gaseous ZnHEt, name: ethylhydridozinc; PBE0-D3(BJ)//ωB97X-D3(BJ) (remark: not checked against measurements); ionization energy without geometry relaxation 9.22 eV; adiabatic ionization potential 8.65 eV
adsorbed H atom on H-precovered Mo(110), precoverage 8.0 × 10¹⁴ cm⁻², 1.12 nm² cell; RPBE//rev-vdW-DF2 (remark: the same calculation in rev-vdW-DF2 missed its lab check on clean surfaces); reaction energy of formation from gaseous H2 -0.51 eV; ΔE_ads relative to the clean surface (positive = weaker adsorption) 0.07 eV
fcc Cu(111) with one adsorbed Al atom per cell, 89 Å² surface cell; r2SCAN meta-GGA; mean Cu-Al bond length between added atoms and substrate 2.39 Å
Ru–CH2CHCCH2 bond cleavage in adsorbed Ru(CH2CHCCH2), giving Ru* + CH2CHCCH2*, on Ru(10-15); optB88-vdW//rev-vdW-DF2 (remark: the same calculation in rev-vdW-DF2 missed its lab check); activation energy from the adsorbed reactant 0.93 eV
amorphous In-Ga-Zn oxide (In:Ga:Zn = 2:1:2), In atom (neighbours O at 2.09, 2.10, 2.12, 2.16 and 2.20 Å; nearest metal Zn at 3.01 Å; 4.8 Å from the defect) at an O vacancy (charge +1; the missing O was bonded to 2 Ga and 1 Zn; nearest metals Ga at 1.6 Å, Ga at 1.9 Å, Zn at 2.1 Å, Zn at 3.0 Å and In at 3.2 Å); HSE06 on r2SCAN geometries (remark: not checked against measurements; a learned potential made the glass; this method's Ga and In couplings were 30 to 70% too small in two measured radicals; the isotropic part lacks core polarization; this form is never the stable one in HSE06); Fermi contact term for ¹¹⁵In 57.4 MHz; smallest-magnitude eigenvalue of the In-115 hyperfine matrix 54.2 MHz; ¹¹⁵In HFCC (intermediate-magnitude principal component) 54.6 MHz; ¹¹⁵In hyperfine coupling tensor principal component (largest in magnitude) 63.4 MHz
amorphous SiO2 with 4.1 OH per 100 Å² of surface, MoCl5 adsorbed on a full inhibitor layer of phenylphosphonic acid (bound by PhPO3H2 + OH* → PC6H6O3* + H2O; 3.4 per nm²), less one molecule per cell,, 1.45 nm² cell; transition-state theory on r2SCAN+rVV10 (remark: not checked against measurements; one patch of a glass that a learned potential made; the slab has a lower form; with estimated vibrations); molecular desorption activation energy from the local Arrhenius slope at 400 °C 1.79 eV; log10 of the frequency factor for molecular desorption in s⁻¹ at 400 °C 17.6; log10 k_des (k_des in s⁻¹) for desorption of the intact molecule at 250 °C 0.3; log10 k_des (k_des in s⁻¹) for desorption of the intact molecule at 400 °C 4.2; log10 k_des (k_des in s⁻¹) for desorption of the intact molecule at 550 °C 6.6
a free-standing (011) film of 8 cation layers cut from polar orthorhombic (Pca21) Hf0.5Zr0.5O2, polar axis c, Hf and Zr in alternate planes, with 1 × (O replaced by N on the positive face and H⁺ added on the negative face) per 37 Å² cell; PBEsol on r2SCAN+rVV10 geometries (remark: not checked against measurements; sensitive to the arrangement of H); vacuum level difference between the polar faces (positive minus negative) 0.24 eV
gas-phase reaction Al(CH3CH(CH2)CH3)2(CH2CHCH2) → Al(CH3CH(CH2)CH3)(CH2CHCH2)(CH3) + CH3CHCH2; r2SCAN+rVV10//PBE0-D3(BJ) (remark: not checked against measurements); reaction enthalpy at 298 K 80.1 kJ mol⁻¹
H-terminated Si(100)-(2×1), one H per surface dimer atom, reaction Si-H* + TiI4 → Si-I* + TiHI3, 1.18 nm² cell; r2SCAN+rVV10; dTS(Si–I) of the bond formed in the reaction 2.63 Å; dTS(Ti–H) of the bond formed in the reaction 1.76 Å; dTS(Si–H) of the bond cleaved in the reaction 2.05 Å; dTS(Ti–I) of the bond cleaved in the reaction 2.84 Å; lower bound on ν_imag of the transition state 66 cm^-1; ZPE(TS) − ZPE(separated reactants) -0.04 eV
gas-phase dissociative ionization e⁻ + NiCp(allyl) → Ni(allyl)⁺ + Cp + 2 e⁻; PBE0-D3(BJ)//ωB97X-D3(BJ) (remark: not checked against measurements); 0 K thermochemical threshold energy 10.50 eV
TiN (titanium nitride) (Fm-3m, #225), substitutional Mn impurity at the Ti site; r2SCAN meta-GGA; Bader charge on Mn 1.34 e; local magnetic moment on Mn 3.87 μ_B; Ω_rel 1.1 Å³; shortest Mn-N interatomic distance 2.16 Å
oxygen vacancy (V_O) in a-InGaZnO4, 168-atom sample no. 7, Fermi level at the conduction band minimum, against ½O2; r2SCAN meta-GGA (remark: a learned potential made the glass; not checked against measurements; corrected for the glass's own relaxation); E_f + Em (lowest formation energy, long-range migration barrier), q = +2 3.08 eV
an isolated pair of neutral Nb and I atoms, lowest electronic state found, spin-unrestricted; scalar-relativistic r2SCAN; mean-square total spin ⟨S²⟩ at a distance of 1.4 Å 2.01; mean-square total spin ⟨S²⟩ at a distance of 1.5 Å 1.01; mean-square total spin ⟨S²⟩ at a distance of 1.6 Å 1.01; mean-square total spin ⟨S²⟩ at a distance of 1.8 Å 6.02; mean-square total spin ⟨S²⟩ at a distance of 2 Å 6.02; mean-square total spin ⟨S²⟩ at a distance of 2.2 Å 6.02
gaseous Ir(Me-amd), name: (N,N'-dimethylacetamidinato)iridium; ωB97M-V//ωB97X-D3(BJ); Ir 5d AO contribution to the excess-electron MO (rearranged anion) 77 %; N 2p AO contribution to the excess-electron MO (rearranged anion) 17 %; rms radius of the added electron's orbital after rearrangement of the anion 1.6 Å
reaction Co(acac)* + O* → Co(CH3C(O)CHC(CH2)O)* + OH* on Co(0001), acac: acetylacetonate; optB88-vdW//rev-vdW-DF2 (remark: the same calculation in rev-vdW-DF2 missed its lab check; the barrier may be too low, as DFT didn't follow the whole path); transition-state energy relative to the separately adsorbed reactants 1.03 eV
α-Ti2Be17, r2SCAN structure; LAK + Boltzmann transport with a constant mean free path (remark: the same calculation in r2SCAN missed its lab check); effective carrier density derived from the magnitude of the averaged Hall coefficient at 295 K 1.98 ×10²² cm⁻³; Hall-effect mobility at 295 K per nm of carrier mean free path 1.79 cm²/Vs